In6Ga2Te7S (Amm2), -1% uniaxial strain along [100] by PBE -> energy relative to the unstrained cell 0.519 meV/atom, uniaxial stress, positive in tension -0.490 GPa